r2SCAN meta-GGA run on cubic PaHgF₆ [Fm3̄m] finished: electron band mass = 34.00 m_0
r2SCAN+rVV10 run on Bi2OS2 [Ibam] finished: electron band mass = 0.36 m_0
r2SCAN+rVV10 run on hexagonal CeCsTeS [P6̄m2] finished: electron band mass = 5.10 m_0
r2SCAN+U run on triclinic CoFeP₂O₈ [P1] finished: electron band mass = 11.00 m_0
r2SCAN+U run on trigonal FrMoS₂O₈ [P3̄] finished: electron band mass = 7.80 m_0
r2SCAN+U run on A-site-ordered perovskite Fe₄Cu₃EuO₁₂ finished: electron band mass = 16.00 m_0
r2SCAN+rVV10 run on monoclinic Rb₂TeBr₄F₂ [C2/m] finished: electron band mass = 0.83 m_0
r2SCAN meta-GGA run on trigonal Ba₂CN₂F₂ [P3̄m1] finished: electron band mass = 0.63 m_0
r2SCAN+rVV10 run on Na2MgGeBr6 [R3] finished: electron band mass = 0.87 m_0
r2SCAN meta-GGA run on triclinic LiKS₂O₇ [P1̄] finished: electron band mass = 0.63 m_0
r2SCAN meta-GGA run on monoclinic RuNaRbO₄ [P2₁/m] finished: electron band mass = 29.00 m_0
r2SCAN meta-GGA run on orthorhombic Zn₃O₉S₂ [Cmcm] finished: electron band mass = 0.46 m_0
r2SCAN meta-GGA run on monoclinic CdLiCsO₂ [C2/m] finished: electron band mass = 0.37 m_0
r2SCAN+rVV10 run on trigonal CaTlKCl₆ [P3̄1c] finished: electron band mass = 2.00 m_0
r2SCAN+U run on monoclinic CoLiAsO₄ [P2₁/m] finished: electron band mass = 0.46 m_0
r2SCAN+rVV10 run on orthorhombic BaCuCmTe₃ [Cmcm] finished: electron band mass = 0.49 m_0
r2SCAN+rVV10 run on monoclinic C₅H₆BiCl₄N [Cc] finished: electron band mass = 16.00 m_0
r2SCAN+rVV10 run on Ba2Sr2Bi2Se [I4/mmm] finished: electron band mass = 0.31 m_0
r2SCAN meta-GGA run on NaHgAsO4 [Cmcm] finished: electron band mass = 0.34 m_0
r2SCAN+rVV10 run on trigonal ScSrTlBr₆ [P3̄1c] finished: electron band mass = 3.00 m_0
r2SCAN+U run on monoclinic V₃Ga₂O₈ [C2/c] finished: electron band mass = 6.20 m_0
r2SCAN+rVV10 run on rhombohedral Ag₃KRb₂As₂ [R3̄m] finished: electron band mass = 0.34 m_0
r2SCAN+rVV10 run on trigonal CdHoNaCl₆ [P3̄1c] finished: electron band mass = 0.77 m_0
r2SCAN+rVV10 run on monoclinic C₄H₄ILiO₅ [P2₁/c] finished: electron band mass = 3.80 m_0
r2SCAN+U+rVV10 run on rhombohedral NiK₃Rb₃Br₈ [R3̄m] finished: electron band mass = 8.30 m_0
r2SCAN meta-GGA run on rhombohedral NbInO₃ [R3̄] finished: electron band mass = 1.50 m_0
r2SCAN meta-GGA run on monoclinic Re₂NaRbO₈ [C2/m] finished: electron band mass = 5.40 m_0
r2SCAN+rVV10 run on C4H6O2N2 [P21/c] finished: electron band mass = 2.60 m_0
r2SCAN meta-GGA run on cubic Al₃EuPb₂O₈ [Pn3̄m] finished: electron band mass = 37.00 m_0
r2SCAN+rVV10 run on monoclinic La₂I₅ [P2₁/m] finished: electron band mass = 2.00 m_0
HSE06 hybrid DFT run on cubic Ru₂Bi₂O₇ [Fd3̄m] finished: electron band mass = 0.98 m_0
r2SCAN+U run on La2NiPtO6 [P21/c] finished: electron band mass = 1.90 m_0